Simulation summary

When an O vacancy holding two H in amorphous In-Ga oxide (In:Ga = 1:2) (mean over sites) is calculated with DD-PBE0 (remark: a learned potential made the glass; not checked against measurements), the lowest barrier for a single H hop between metal atoms, charge state 0 is 0.95 eV.

When hydrogen interstitial (H_i) in low-density amorphous InGaZnO₄, density 5.53 g/cc (per-site values, averaged) is calculated with HSE06 (relaxed in HSE06) (remark: a learned potential made the glass; not checked against measurements; in r2SCAN it would probably ionise first at some sites), the lowest barrier for a single H hop between metal atoms, charge state -1 is 0.91 eV.

When a single H substituting for one O in amorphous In–Zn oxide of composition In:Zn = 1:1 (per-site values, averaged) is calculated with DD-PBE0 (remark: a learned potential made the glass; not checked against measurements; in r2SCAN it would probably ionise first at some sites), the lowest activation energy for one-step transfer of H from metal to oxygen forming OH, charge +1 is 1.25 eV.

We ran hybrid DFT (HSE06) on amorphous indium gallium zinc oxide (In:Ga:Zn = 3:1:2 in atomic ratio) with interstitial hydrogen (average of 6 sites, each surrounded by 1 In + 1 Zn) (remark: a learned potential made the glass; not checked against measurements; in r2SCAN it would probably ionise first at some sites) and found that its lowest barrier for a single H hop between metal atoms, charge state -1 is 0.81 eV.

We ran hybrid DFT (HSE06) on an O vacancy in amorphous In-Ga-Zn oxide (In:Ga:Zn = 10:1:1) (mean over 9 sites with 4 In around the O site) (remark: a learned potential made the glass; not checked against measurements) and found that its minimum single-hop barrier for vacancy migration, q = +2 is 0.35 eV.

We ran HSE06 (relaxed in HSE06) on an O vacancy holding two H in amorphous In-Zn oxide (In:Zn = 1:5) (mean over sites) (remark: a learned potential made the glass; not checked against measurements; in r2SCAN it would probably ionise first at some sites) and found that its lowest barrier for a single H hop between metal atoms, charge state 0 is 0.92 eV.

When an O vacancy holding one H in amorphous In-Ga-Zn oxide (In:Ga:Zn = 1:2:1) (mean over sites) is calculated with DFT (r2SCAN) (remark: a learned potential made the glass; not checked against measurements; in r2SCAN it would probably ionise first at some sites), the lowest activation energy for one-step transfer of H from metal to oxygen forming OH, charge +1 is 1.25 eV and the lowest barrier for a single H hop between metal atoms, charge state +1 is 1.61 eV.

When H interstitial in amorphous In-Ga-O (In:Ga = 1:5) (per-site values, averaged) is calculated with DD-PBE0 (remark: a learned potential made the glass; not checked against measurements), the lowest single-hop barrier for proton transfer to another O, charge +1 is 0.83 eV.

We ran hybrid DFT (HSE06) on a single H substituting for one O in amorphous Ga–Zn oxide of composition Ga:Zn = 1:5 (average of 6 sites, each surrounded by 1 Ga + 3 Zn) (remark: a learned potential made the glass; not checked against measurements) and found that its lowest activation energy for one-step transfer of H from metal to oxygen forming OH, charge +1 is 1.33 eV.

We ran hybrid DFT (HSE06) on a single H substituting for one O in amorphous Ga–Zn oxide of composition Ga:Zn = 1:1 (average of 7 sites, each surrounded by 2 Ga + 1 Zn) (remark: a learned potential made the glass; not checked against measurements) and found that its lowest barrier for a single H hop between metal atoms, charge state +1 is 2.50 eV.

When O-site vacancy in 3:1 In:Ga amorphous oxide (cation atomic ratio) (average over 5 sites, each O site surrounded by 2 In + 1 Ga) is calculated with hybrid DFT (HSE06) (remark: a learned potential made the glass; not checked against measurements), the minimum single-hop barrier for vacancy migration, q = +2 is 0.52 eV.

When amorphous indium gallium zinc oxide (In:Ga:Zn = 2:1:1 in atomic ratio) with interstitial hydrogen (per-site values, averaged) is calculated with HSE06 (relaxed in HSE06) (remark: a learned potential made the glass; not checked against measurements; in r2SCAN it would probably ionise first at some sites), the lowest barrier for a single H hop between metal atoms, charge state -1 is 0.82 eV.

When O-site vacancy in amorphous quaternary In–Ga–Zn–O, In:Ga:Zn = 1:3:6 (per-site values, averaged) is calculated with hybrid DFT (HSE06) (remark: a learned potential made the glass; not checked against measurements), the minimum single-hop barrier for vacancy migration, q = +2 is 0.73 eV.

When a single H substituting for one O in amorphous In–Zn oxide of composition In:Zn = 5:1 (per-site values, averaged) is calculated with HISS (remark: a learned potential made the glass; not checked against measurements; in r2SCAN it would probably ionise first at some sites), the lowest activation energy for one-step transfer of H from metal to oxygen forming OH, charge +1 is 1.39 eV.

We ran DFT (r2SCAN) on amorphous indium gallium zinc oxide (In:Ga:Zn = 2:1:2 in atomic ratio) with interstitial hydrogen (per-site values, averaged) (remark: a learned potential made the glass; not checked against measurements) and found that its lowest single-hop barrier for proton transfer to another O, charge +1 is 0.71 eV.

When amorphous indium gallium zinc oxide (In:Ga:Zn = 2:2:1 in atomic ratio) with interstitial hydrogen (averaged across 3 hydroxyl sites whose O is coordinated to 1 In and 1 Zn) is calculated with hybrid DFT (HSE06) (remark: a learned potential made the glass; not checked against measurements), the lowest single-hop barrier for proton transfer to another O, charge +1 is 0.70 eV.

When amorphous indium gallium zinc oxide (In:Ga:Zn = 5:1:6 in atomic ratio) with interstitial hydrogen (per-site values, averaged) is calculated with HSE06 (relaxed in HSE06) (remark: a learned potential made the glass; not checked against measurements; in r2SCAN it would probably ionise first at some sites), the lowest barrier for a single H hop between metal atoms, charge state -1 is 0.80 eV.

When V_OH defect (one H inside an O vacancy) in a-In-Ga-Zn-O with In:Ga:Zn = 1:4:1 (per-site values, averaged) is calculated with DD-PBE0 (remark: a learned potential made the glass; not checked against measurements), the lowest activation energy for one-step transfer of H from metal to oxygen forming OH, charge +1 is 1.38 eV and the lowest barrier for a single H hop between metal atoms, charge state +1 is 2.02 eV.

We ran HSE06 (relaxed in HSE06) on amorphous indium gallium zinc oxide (In:Ga:Zn = 4:2:3 in atomic ratio) with interstitial hydrogen (per-site values, averaged) (remark: a learned potential made the glass; not checked against measurements; only 10 of 24 sites gave a value; a larger cell would probably lower r2SCAN's barrier at most sites) and found that its lowest activation energy for one-step transfer of H from metal to oxygen forming OH, charge -1 is 1.17 eV.

When an O vacancy that has trapped two H in amorphous Ga–Zn oxide of composition Ga:Zn = 2:1 (per-site values, averaged) is calculated with hybrid DFT (HSE06) (remark: a learned potential made the glass; not checked against measurements), the lowest barrier for a single H hop between metal atoms, charge state 0 is 0.85 eV, the minimum activation barrier for one-step recombination of two metal-bound H into H₂ at charge 0 is 1.39 eV and the lowest single-step Ea (2 M–H → M–H + O–H, q = 0) is 1.78 eV.

When V_OH defect (one H inside an O vacancy) in a-In-Ga-Zn-O with In:Ga:Zn = 4:1:1 (average of 3 sites, each surrounded by 3 In + 1 Zn) is calculated with hybrid DFT (HSE06) (remark: a learned potential made the glass; not checked against measurements; in r2SCAN it would probably ionise first at some sites), the lowest activation energy for one-step transfer of H from metal to oxygen forming OH, charge +1 is 1.19 eV and the lowest barrier for a single H hop between metal atoms, charge state +1 is 1.91 eV.

We ran HSE06 (relaxed in HSE06) on two H sitting in one O vacancy of amorphous In-Ga-Zn oxide having In:Ga:Zn = 2:1:3 (per-site values, averaged) (remark: a learned potential made the glass; not checked against measurements; a larger cell would probably lower r2SCAN's barrier at some sites) and found that its lowest single-step Ea (2 M–H → M–H + O–H, q = 0) is 1.11 eV.

We ran DD-PBE0 on interstitial molecular H₂ in amorphous gallium zinc oxide (Ga:Zn = 5:1) (sites beside voids, averaged) (remark: a learned potential made the glass; not checked against measurements) and found that its lowest elementary-step barrier from H₂ to a metal-bound hydrogen atom and a hydroxyl group in the 0 charge state is 0.89 eV and its minimum Ea for one intersite jump of H₂ (q = 0) is 0.89 eV.

When an interstitial H2 molecule in amorphous In-Ga-Zn oxide (In:Ga:Zn = 1:1:2) (mean over sites beside voids) is calculated with HISS (remark: a learned potential made the glass; not checked against measurements), the lowest elementary-step barrier from H₂ to a metal-bound hydrogen atom and a hydroxyl group in the 0 charge state is 0.57 eV and the minimum Ea for one intersite jump of H₂ (q = 0) is 0.93 eV.

We ran hybrid DFT (HSE06) on interstitial H in amorphous In-Ga oxide (In:Ga = 2:1) (mean over 7 sites with 2 In around the hydroxyl's O) (remark: a learned potential made the glass; not checked against measurements) and found that its lowest single-hop barrier for proton transfer to another O, charge +1 is 0.85 eV.

When interstitial H in amorphous In-Ga oxide (In:Ga = 1:1) (mean over 3 sites with 2 Ga around the site) is calculated with hybrid DFT (HSE06) (remark: a learned potential made the glass; not checked against measurements; in r2SCAN it would probably ionise first at some sites), the lowest barrier for a single H hop between metal atoms, charge state -1 is 0.97 eV.

When a-In₂O₃:H_i (per-site values, averaged) is calculated with DFT (r2SCAN) (remark: a learned potential made the glass; not checked against measurements), the lowest single-hop barrier for proton transfer to another O, charge +1 is 0.56 eV.

When interstitial molecular H₂ in amorphous indium zinc oxide (In:Zn = 1:2) (sites beside voids, averaged) is calculated with DD-PBE0 (remark: a learned potential made the glass; not checked against measurements), the lowest elementary-step barrier from H₂ to a metal-bound hydrogen atom and a hydroxyl group in the 0 charge state is 0.40 eV and the minimum Ea for one intersite jump of H₂ (q = 0) is 1.12 eV.

When two H sitting in one O vacancy of amorphous In-Ga-Zn oxide having In:Ga:Zn = 1:3:2 (per-site values, averaged) is calculated with DFT (r2SCAN) (remark: a learned potential made the glass; not checked against measurements), the lowest barrier for a single H hop between metal atoms, charge state 0 is 0.63 eV, the minimum activation barrier for one-step recombination of two metal-bound H into H₂ at charge 0 is 1.32 eV and the lowest single-step Ea (2 M–H → M–H + O–H, q = 0) is 1.41 eV.

We ran HISS on interstitial H in amorphous In-Ga-Zn oxide (In:Ga:Zn = 5:1:3) (mean over sites) (remark: a learned potential made the glass; not checked against measurements; in r2SCAN it would probably ionise first at some sites; a larger cell would probably lower r2SCAN's barrier at some sites) and found that its lowest barrier for a single H hop between metal atoms, charge state -1 is 0.83 eV.

When an interstitial H₂ molecule in 3:1:1 amorphous In-Ga-Zn oxide (ratio In:Ga:Zn) (sites beside voids, averaged) is calculated with DFT (r2SCAN) (remark: a learned potential made the glass; not checked against measurements), the lowest elementary-step barrier from H₂ to a metal-bound hydrogen atom and a hydroxyl group in the 0 charge state is 0.52 eV and the minimum Ea for one intersite jump of H₂ (q = 0) is 1.11 eV.